{"formula": "monoclinic KNaBe2F6", "sg": "C2/m", "xc": "r2SCAN", "elastic shear modulus [GPa]": 15, "modulus of elasticity in tension [GPa]": 39.1}
{"formula": "monoclinic ScNi2CuAu2", "sg": "Cm", "xc": "r2SCAN", "elastic shear modulus [GPa]": 63, "modulus of elasticity in tension [GPa]": 167}
{"formula": "Rh2MnSi", "sg": "Fm-3m", "xc": "r2SCAN", "elastic shear modulus [GPa]": 73.7, "modulus of elasticity in tension [GPa]": 200}
{"formula": "cubic LuIr7", "sg": "Fm-3m", "xc": "PBE", "elastic shear modulus [GPa]": 174.8, "modulus of elasticity in tension [GPa]": 435}
{"formula": "D03 NdMg3", "xc": "PBE", "elastic shear modulus [GPa]": 26, "modulus of elasticity in tension [GPa]": 65}
{"formula": "orthorhombic ThP7", "sg": "P2_12_12_1", "xc": "r2SCAN", "elastic shear modulus [GPa]": 46, "modulus of elasticity in tension [GPa]": 117}
{"formula": "cubic Rb2LiLaH6", "sg": "Fm-3m", "case": "non-spin-polarized", "xc": "r2SCAN", "elastic shear modulus [GPa]": 9.1, "modulus of elasticity in tension [GPa]": 23.3}
{"formula": "rhombohedral LiUO3", "sg": "R3c", "xc": "r2SCAN+U", "elastic shear modulus [GPa]": 59.6, "modulus of elasticity in tension [GPa]": 147}
{"formula": "monoclinic RbBeSb", "sg": "C2/m", "xc": "r2SCAN+rVV10", "elastic shear modulus [GPa]": 12, "modulus of elasticity in tension [GPa]": 31}
{"formula": "monoclinic EuNiGe", "sg": "P2_1/c", "xc": "r2SCAN", "elastic shear modulus [GPa]": 28, "modulus of elasticity in tension [GPa]": 74}
{"formula": "DyCrO4", "sg": "I41/amd", "xc": "PBE", "elastic shear modulus [GPa]": 46.4, "modulus of elasticity in tension [GPa]": 124}
{"formula": "rhombohedral BiGa(BO3)2", "sg": "R-3", "xc": "r2SCAN", "elastic shear modulus [GPa]": 71.7, "modulus of elasticity in tension [GPa]": 188}